Computed values

| formula | symmetry | method | result |
|---|---|---|---|
| Ba2In2Bi2Sb | C2/m | r²SCAN+rVV10 | average Bader charge of Ba 1.22 e; average Bader charge of In 0.11 e; average Bader charge of Bi -0.71 e; average Bader charge of Sb -1.26 e |
| MnRhAu2 | I-4m2 | r2SCAN | average Bader charge of Mn 1.03 e; average Bader charge of Rh -0.21 e; average Bader charge of Au -0.41 e |
| Ba2Mg3Al | R-3m | r2SCAN | average Bader charge of Ba 0.95 e; average Bader charge of Mg 0.01 e; average Bader charge of Al -1.93 e |
| GaUCl5 | C2/c | r²SCAN+U | average Bader charge of Ga 0.81 e; average Bader charge of U 2.43 e; average Bader charge of Cl -0.65 e |